Relaxed structures from a DFT study of Pd on Mo's site in free-standing monolayer 2H-MoSe2

They can include metastable forms and reference structures, such as a clean host or a free molecule. Learned potentials proposed many of the starting structures, and made any amorphous part.

A slab (Mo35PdSe72), relaxed in rev-vdW-DF2:
108
Lattice="19.8217 0 0 -9.9108 17.1661 0 0 0 19" pbc="T T F"
Se 8.09 16.115 7.661
Se 13.197 1.91 7.826
Se 16.521 1.939 7.813
Se 11.558 4.771 7.845
Se 14.864 4.777 7.844
Se 9.911 7.624 7.845
Se 13.214 7.629 7.843
Se 1.641 10.483 7.849
Se 4.939 10.473 7.834
Se 8.252 10.474 7.827
Se 11.569 10.484 7.844
Se -0.012 13.346 7.849
Se 3.275 13.335 7.82
Se 6.564 13.298 7.784
Se 9.94 13.338 7.813
Se 1.629 16.207 7.834
Se 4.888 16.201 7.785
Se 6.596 1.91 7.886
Se 9.9 1.908 7.854
Se -1.64 4.8 7.863
Se 1.659 4.79 7.887
Se 4.952 4.757 7.886
Se 8.253 4.765 7.862
Se -3.305 7.634 7.852
Se 0 7.635 7.869
Se 3.302 7.628 7.865
Se 6.602 7.619 7.854
Se -4.952 10.487 7.852
Se -1.655 10.488 7.854
Se -6.574 13.345 7.863
Se -3.299 13.348 7.869
Se -4.933 16.208 7.887
Se -1.654 16.211 7.865
Se -0.007 1.928 7.987
Se 3.284 1.896 7.961
Se -8.245 16.196 7.988
Mo 8.23 14.28 9.405
Mo 6.572 17.153 9.406
Mo 8.263 2.861 9.54
Mo 11.561 2.861 9.515
Mo 14.852 2.853 9.498
Mo -3.308 5.732 9.527
Mo 6.609 5.725 9.54
Mo 9.912 5.723 9.522
Mo 13.212 5.724 9.517
Mo -1.658 8.589 9.532
Mo 1.652 8.591 9.536
Mo 4.955 8.587 9.526
Mo 8.258 8.581 9.515
Mo 11.563 8.579 9.517
Mo 14.861 8.58 9.523
Mo -6.601 11.435 9.527
Mo -3.302 11.436 9.532
Mo -0.004 11.442 9.526
Mo 3.297 11.441 9.511
Mo 6.593 11.424 9.497
Mo 9.897 11.436 9.498
Mo -1.645 14.301 9.536
Mo 1.646 14.301 9.511
Mo 4.937 14.294 9.466
Mo 0.003 17.164 9.526
Mo 3.279 17.164 9.497
Mo 4.968 2.868 9.58
Mo 18.101 2.926 9.553
Mo 1.643 2.961 9.62
Mo 0.006 5.745 9.558
Mo 3.312 5.742 9.557
Mo 11.584 14.213 9.553
Mo -4.933 14.299 9.558
Mo -6.525 17.108 9.62
Mo -3.282 17.163 9.557
Pd 0.529 0.306 9.765
Se 8.365 16.273 10.95
Se 6.61 13.364 11.133
Se 4.968 16.208 11.133
Se 6.633 1.91 11.232
Se 9.925 1.907 11.2
Se 13.211 1.899 11.179
Se 16.495 1.865 11.161
Se -1.674 4.813 11.232
Se 4.97 4.789 11.232
Se 8.27 4.775 11.206
Se 11.565 4.767 11.19
Se 14.855 4.754 11.185
Se -3.316 7.635 11.201
Se 6.614 7.642 11.2
Se 9.911 7.632 11.19
Se 13.208 7.626 11.194
Se -0.006 7.66 11.216
Se 3.313 7.66 11.215
Se -4.957 10.477 11.201
Se -1.65 10.491 11.206
Se 1.655 10.504 11.199
Se 4.954 10.502 11.189
Se 8.25 10.491 11.179
Se 11.545 10.488 11.185
Se -6.58 13.31 11.232
Se -3.281 13.331 11.216
Se 0.013 13.348 11.199
Se 3.313 13.357 11.172
Se 9.862 13.352 11.161
Se -1.62 16.205 11.215
Se 1.661 16.205 11.189
Se 3.323 1.919 11.26
Se -0.018 2.111 11.339
Se 1.669 4.861 11.268
Se -8.092 16.095 11.338
Se -4.867 16.181 11.268
